Calculated properties

- clean (0001) surface of cobalt, recoil ejection of Co from the surface, 7.9 eV recoil of the topmost Co atom (9 Co-Co bonds to the surface) at 25° to the outward normal, random open azimuth, 0.63 nm² supercell, 0 K, one trajectory: r2SCAN molecular dynamics restoring force F acting on the recoiling Co atom at 11.99 fs 1.00 eV/Å, restoring force F acting on the recoiling Co atom at 23.29 fs 1.19 eV/Å, restoring force F acting on the recoiling Co atom at 35.24 fs 1.65 eV/Å, restoring force F acting on the recoiling Co atom at 48.07 fs 2.01 eV/Å, restoring force F acting on the recoiling Co atom at 64.56 fs 1.99 eV/Å, restoring force F acting on the recoiling Co atom at 80.36 fs 1.76 eV/Å